First-principles data

When WTi2IrO8 (tungsten titanium iridium oxide) (space group #35) (+1.5% [001] uniaxial strain, lateral dimensions fixed) is calculated with DFT (LDA), the density of states within about 0.4 eV of the Fermi level is 0.265 states/eV per atom.